RPBE-D3//r2SCAN+rVV10 run on O2/a-SiO2 (dried surface, strained exposed Si, 1.4 free OH nm⁻²), molecular adsorbate, areal density 0.69 nm⁻² (remark: the same calculation in r2SCAN+rVV10 missed its lab check; one small patch, and a learned potential made the glass; the surface is metastable, as it has a lower form) finished: adsorption energy (negative if bound) = -0.12 eV
r2SCAN+rVV10 run on GaMe3 adsorbed on Si(110), with one H on each top Si atom, coverage 0.80 per nm², intact (remark: not checked against measurements) finished: adsorption energy (negative if bound) = -0.41 eV
RPA+rSE@PBEsol//r2SCAN+rVV10 run on PH3/hydroxylated m-ZrO2(-111), bridging OH density 4.5 nm⁻², molecular adsorbate, areal density 0.75 nm⁻² (remark: not checked against measurements) finished: adsorption energy (negative if bound) = -0.63 eV
r2SCAN+rVV10 run on AlMe2(OiPr) adsorbed on fluorinated α-Al2O3(0001), with 15.3 bridging F per nm², molecular adsorbate, areal density 0.73 nm⁻² (remark: not checked against measurements; counts from the monomer, though the vapour can be largely dimers) finished: adsorption energy (negative if bound) = -0.53 eV